DFT results

alpha-quartz silica was studied in G0W0 with the Bethe-Salpeter equation (from r²SCAN), where its lowest zero-momentum exciton energy EX (G0W0/BSE) equals 8.87 eV and its computed exciton binding energy included in the optical gap equals 1.19 eV.